With TASK, we obtain for Al on Si's site near the interface of SiO2 on the polar faces of Al0.25Ga0.75N (1.7 Å into the amorphous SiO2 from interface 1, the metal face, (0001), of Al0.25Ga0.75N against SiO2, at a site bonded to 4 O) (remark: one site in one model; shallow levels aren't counted) a stable charge with the Fermi level at the VBM of Al0.25Ga0.75N of 0.00 e and a stable charge with the Fermi level at the CBM of Al0.25Ga0.75N of -1 e.